ferroelectric o-phase (Pca21) Hf0.5Zr0.5O2 (001) layer between two grounded Mo (110) contacts, 8 cation planes thick, ordered alloy, bcc Mo strained to fit the film, abrupt single-domain model, polarization counted from cubic fluorite, with Sr in place of all the outermost cations and 1 O removed for each outermost cation at its top interface, at the top electrode by r2SCAN+rVV10 (remark: this method missed its lab check; includes any change in the interface's bonding) → change in electron Schottky barrier height on polarization reversal (P away from minus toward the electrode) -0.32 eV, screening length λ_eff -0.026 Å
short-circuited metal-insulator-metal stack of hexagonal wurtzite GaN(0001) with NbO2-terminated SrNbO3(001) on both sides, 8 cation planes (monodomain), cubic-perovskite SrNbO3 electrodes strained to the film by LDA on r2SCAN+rVV10 geometries (remark: the same calculation in r2SCAN+rVV10 missed its lab check; an interface reacted; sensitive to the k-mesh; includes any change in the interface's bonding) → change in electron Schottky barrier height on polarization reversal (P away from minus toward the electrode) -0.21 eV
ferroelectric o-phase (Pca21) Hf0.5Zr0.5O2 (111) layer between two grounded Ru (0001) contacts, 6 cation planes thick, ordered alloy, hcp Ru strained to fit the film, abrupt single-domain model, polarization counted from cubic fluorite, with Zr in place of all the outermost cations at its top interface, at the bottom electrode by LDA on r2SCAN+rVV10 geometries (remark: the same calculation in r2SCAN+rVV10 missed its lab check; includes any change in the interface's bonding) → change in electron Schottky barrier height on polarization reversal (P away from minus toward the electrode) -0.17 eV
a shorted capacitor of polar (Pca21) Hf0.5Zr0.5O2 (001) between TiN(110) electrodes, 8 cation planes thick, ordered alloy, rock-salt TiN strained to fit the film, abrupt single-domain model, polarization counted from cubic fluorite by TASK on r2SCAN+rVV10 geometries (remark: the same calculation in r2SCAN+rVV10 missed its lab check; includes any change in the interface's bonding) → change in electron Schottky barrier height on polarization reversal (P away from minus toward the electrode) 1.48 eV
a shorted capacitor of polar (Pca21) ZrO2 (111) between Ru(0001) electrodes, 10 cation planes thick, hcp Ru strained to fit the film, abrupt single-domain model, polarization counted from cubic fluorite by PBEsol on r2SCAN+rVV10 geometries (remark: the same calculation in r2SCAN+rVV10 missed its lab check; includes any change in the interface's bonding) → change in electron Schottky barrier height on polarization reversal (P away from minus toward the electrode) -0.22 eV
a shorted capacitor of wurtzite Al0.86Sc0.14N (0001) between Co(0001) electrodes, 8 cation planes thick, ordered alloy with zigzag chains of the rarer cation, hcp Co strained to fit the film, abrupt single-domain model by r2SCAN+rVV10 (remark: this method missed its lab check; an electrode reconstructed; includes any change in the interface's bonding) → change in electron Schottky barrier height on polarization reversal (P away from minus toward the electrode) -0.19 eV, screening length λ_eff -0.007 Å
TaC/ZnO/TaC stack in short circuit ((0001)-oriented wurtzite film, Ta-terminated (111) electrodes), single-domain film of 8 cation layers, rocksalt TaC strained to the film lattice by r2SCAN+rVV10 (remark: this method missed its lab check; an interface reacted; sensitive to the k-mesh; carriers spilled into the film in r2SCAN+rVV10, so barriers and fields reflect a pinned band edge, not the interface; includes any change in the interface's bonding) → change in electron Schottky barrier height on polarization reversal (P away from minus toward the electrode) -1.06 eV, screening length λ_eff -0.052 Å
ferroelectric o-phase (Pca21) Hf0.5Zr0.5O2 (001) layer between two grounded W (110) contacts, 8 cation planes thick, ordered alloy, bcc W strained to fit the film, abrupt single-domain model, polarization counted from cubic fluorite, with Nb in place of the metal of the electrode's first plane at its top interface, at the bottom electrode by LDA on r2SCAN+rVV10 geometries (remark: the same calculation in r2SCAN+rVV10 missed its lab check; includes any change in the interface's bonding) → change in electron Schottky barrier height on polarization reversal (P away from minus toward the electrode) -0.52 eV
ferroelectric Pca2_1 ZrO2(001) film sandwiched between N-terminated ZrN(111) electrodes under short-circuit conditions, 8 cation planes thick, rock-salt ZrN strained to fit the film, single domain, polarization counted from cubic fluorite by PBEsol with a finer k-mesh on r2SCAN+rVV10 geometries (remark: the same calculation in r2SCAN+rVV10 missed its lab check; the electrode is strained by up to 6.2%; an electrode reconstructed; an interface reacted; includes any change in the interface's bonding) → change in electron Schottky barrier height on polarization reversal (P away from minus toward the electrode) 0.58 eV
shorted capacitor of wurtzite Al0.67Sc0.33N (0001) on Pt(111) and under Zr-ended ZrN(111), 8 cation planes thick, ordered alloy with zigzag chains of the rarer cation, fcc Pt and rock-salt ZrN strained to fit the film, abrupt single-domain model, at the bottom electrode by TASK on r2SCAN+rVV10 geometries (remark: the same calculation in r2SCAN+rVV10 missed its lab check; includes any change in the interface's bonding) → change in electron Schottky barrier height on polarization reversal (P away from minus toward the electrode) -0.60 eV
a shorted capacitor of wurtzite Al0.67Sc0.33N (0001) on Pt(111) and under W(110), 8 cation planes thick, ordered alloy with zigzag chains of the rarer cation, fcc Pt and bcc W strained to fit the film, abrupt single-domain model, at the top electrode by PBEsol with a finer k-mesh on r2SCAN+rVV10 geometries (remark: the same calculation in r2SCAN+rVV10 missed its lab check; an electrode reconstructed; includes any change in the interface's bonding) → change in electron Schottky barrier height on polarization reversal (P away from minus toward the electrode) -0.36 eV
(0001)-oriented wurtzite Al0.75Y0.25N between shorted (111)-oriented nickel electrodes, 8 cation layers thick, ordered alloy with minority cations in zigzag chains, fcc Ni strained to match the film, abrupt interfaces, single domain by PBEsol on r2SCAN+rVV10 geometries (remark: the same calculation in r2SCAN+rVV10 missed its lab check; includes any change in the interface's bonding) → change in electron Schottky barrier height on polarization reversal (P away from minus toward the electrode) -0.38 eV
(0001)-oriented wurtzite ZnO between short-circuited (110)-oriented NiAl electrodes, film thickness 8 cation planes, CsCl-structured NiAl strained in-plane to match the film, atomically sharp interfaces, single-domain state by PBEsol on r2SCAN+rVV10 geometries (remark: the same calculation in r2SCAN+rVV10 missed its lab check; carriers spilled into the film in r2SCAN+rVV10, so barriers and fields reflect a pinned band edge, not the interface; includes any change in the interface's bonding) → change in electron Schottky barrier height on polarization reversal (P away from minus toward the electrode) -0.89 eV
ferroelectric t-PbTiO3(001) (P4mm) between (001)-oriented aluminum plates with no voltage across them, 16 cation planes thick, ending in TiO2 below and PbO above, fcc Al strained to fit the film, abrupt single-domain model, at the top electrode by PBEsol with a finer k-mesh on r2SCAN+rVV10 geometries (remark: the same calculation in r2SCAN+rVV10 missed its lab check; carriers spilled into the film in r2SCAN+rVV10, so barriers and fields reflect a pinned band edge, not the interface; an electrode reconstructed; sensitive to the k-mesh; includes any change in the interface's bonding) → change in electron Schottky barrier height on polarization reversal (P away from minus toward the electrode) 0.02 eV
TiC/Ga0.67Sc0.33N/TiC stack in short circuit ((0001)-oriented wurtzite film, C-terminated (111) electrodes), monodomain ordered-alloy slab of 8 cation planes, minority cations forming zigzag chains, NaCl-structure TiC strained to be commensurate with the slab by r2SCAN+rVV10 (remark: this method missed its lab check; the electrode is strained by up to 6.3%; an electrode reconstructed; an interface reacted; includes any change in the interface's bonding) → change in electron Schottky barrier height on polarization reversal (P away from minus toward the electrode) -0.18 eV, screening length λ_eff -0.007 Å
short-circuited Pt(111)/Hf0.5Zr0.5O2(111)/Pt(111) capacitor with the film in the ferroelectric Pca2_1 phase, 6 cation planes thick, ordered alloy, fcc Pt strained to fit the film, abrupt single-domain model, polarization counted from cubic fluorite, with 1/2 O added for each outermost cation at its top interface, at the bottom electrode by PBEsol with a finer k-mesh on r2SCAN+rVV10 geometries (remark: the same calculation in r2SCAN+rVV10 missed its lab check; an electrode reconstructed; includes any change in the interface's bonding) → change in electron Schottky barrier height on polarization reversal (P away from minus toward the electrode) 0.19 eV